First-principles data

Formula; Symmetry; Functional; Calculated energy gap [eV]; experiment
AlGeBi; Pmm2; r2SCAN+rVV10; 0.0; -
titanium molybdenum nitride TiMo2N4; Pnnm; HSE06; 0.0; -
Mn9Ir4Pd7 intermetallic; P4mm; r2SCAN; 0.0; -
Fe9Al13Ge2; P2/m; r2SCAN; 0.0; -
lithium indium vanadium sulfide Li5In2VS8; P-42m; GW (G₀W₀@r2SCAN); 3.2; -
palladium titanium oxide Pd2TiO4; P2/m; HSE06; 1.1; -
ruthenium gallium germanide Ru3GaGe2; P4/mmm; r2SCAN; 0.0; -
SiO2; C2/m; an optimally tuned hybrid; 9.7; SiO2 (phase not stated): band gap 9.0 eV (300 K)
ruthenium oxide RuO2; I41/amd; r2SCAN; 0.0; RuO2 (phase not stated): band gap 0 eV (metallic, no gap)
zirconium niobium iron silicide ZrNb2Fe4Si; R3m; PBEsol; 0.0; -
YPdPt4Al2 intermetallic; I4/mmm; r2SCAN; 0.0; -
zirconium ruthenium fluoride ZrRuF8; P2/m; r2SCAN+rVV10; 1.0; -